DFT results

Sn3SiC4 in P-43m, +2.4% biaxial strain in the (001) plane, other dimensions held | PBE | lowest ω_opt(Γ) (< 0 if imaginary) 136.3 1/cm | direction-averaged optical dielectric constant 10.10 | directionally averaged long-wavelength refractive index 3.179
zincblende HgS | LDA | bulk modulus 65 GPa [lab value: HgS (α (cinnabar), P3121): bulk modulus = 19.4 GPa (298 K)]
GaAlSe3 in R-3 | r2SCAN (remark: doubtful: it includes the strain energy of another functional's geometry) | E_f -0.7 eV per atom
W2MnFe in P4/mmm, on the lattice of V2MnFe | WC | mean density of states in a window of roughly ±0.2 eV centred on EF 1.010 states/eV per atom | spin polarization near the Fermi level 27.71 % | max. atomic spin moment ms 1.429 μB
PdFe in P4/mmm, on the lattice of NiFe | BLYP | mean density of states in a window of roughly ±0.2 eV centred on EF 0.881 states/eV per atom | spin polarization near the Fermi level 20.67 % | max. atomic spin moment ms 1.869 μB [lab value: unstrained PdFe (CuAu (L1_0) type, ordered, P4/mmm): ordered moment = 2.9 μB (for Fe, extrapolated to 0 K, neutron diffraction and magnetization)]
Cu₂InAlO₄ in No. 44, +0.5% biaxial strain in the (100) plane | SevenNet-0+D3(BJ) (machine-learned potential) | volume per atom 12 Å^3/atom
SnGeSi₄N₈ in No. 6, +2.4% uniaxial strain along [100] | PBE | effective mass of electrons 0.42 m_e
TaMoS₄ in No. 187 | r2SCAN | mean density of states in a window of roughly ±0.2 eV centred on EF 0.381 states/eV per atom